(110) FeAl surface [Pm-3m], 8.0 Å thick film by PBEsol => work function φ 4.66 eV
ordered AlP<sub>0.75</sub>As<sub>0.25</sub> [R3m] by GFN1-xTB (tight binding) => cell volume per atom 21.5 Å³/atom
YScIn<sub>2</sub>N<sub>4</sub> [R-3m] by PBEsol => calculated widest DOS gap near the Fermi level E<sub>F</sub> 1.701 eV, calculated ε(lowest unoccupied) − ε(highest occupied) 1.701 eV
HgZnSSe [R3m] by PBE (remark: doubtful: the gap is so narrow that the bands may be inverted) => electron effective mass m* 0.04 m_e
Zr<sub>2</sub>GeSiO<sub>8</sub> [I-4], neutral germanium antisite on the zirconium site (Ge<sub>Zr</sub>) (site 2 of 2), 24-atom simulation cell by PBEsol => mean radial shift ⟨Δr⟩ of the defect's first neighbours (negative if inward) -0.049 Å, maximum displacement of a host atom from its unrelaxed position 0.101 Å
Al<sub>3</sub>P<sub>2</sub>As [Pmn2<sub>1</sub>] by PBE => lowest q = 0 optical phonon frequency ν<sub>opt</sub> (minus sign if imaginary) 80.28 cm-1, direction-averaged optical dielectric constant 8.589
(100) TiWO<sub>5</sub> surface [Pmn2<sub>1</sub>], 7.6 Å thick film by r²SCAN => VBM depth below vacuum 7.27 eV
Y3Si2I [P-3m1] by PBEsol => formation energy -0.90 eV/atom
InGaAlP<sub>3</sub> [P3m1], cadmium atom occupying an indium lattice site (Cd<sub>In</sub>), (0001) biaxial strain ε<sub>∥</sub> = +1% (ordered-cell indexing), 1 of 4 sublattice sites by SevenNet-l3i5 (machine-learned potential) => substitution energy 0.57 eV
ordered Sr<sub>0.25</sub>Ca<sub>0.75</sub>Mg<sub>2</sub> [P3m1], sodium atom occupying a calcium lattice site (Na<sub>Ca</sub>) (next to 1 Ca, 12 Mg and 3 Sr), site fraction 1/9 by PBE => density of states N(E) averaged over approximately E<sub>F</sub> ± 0.4 eV 0.680 states/eV per atom
InAl2P3 [I-4m2], Cd substituting for In, 1 in 5 by PBE (remark: doubtful) => total magnetic moment per cell 0.000 Bohr magnetons, maximum atom-resolved spin moment 0.000 Bohr magnetons
Al<sub>2</sub>NP [R3m], carbon atom occupying a phosphorus lattice site (C<sub>P</sub>), site fraction 1/7 by PBEsol (remark: doubtful: the moment doesn't fit the electron count, so bands are partly filled on this k-mesh) => total magnetic moment per cell 0.554 Bohr magnetons, maximum atom-resolved spin moment 0.040 Bohr magnetons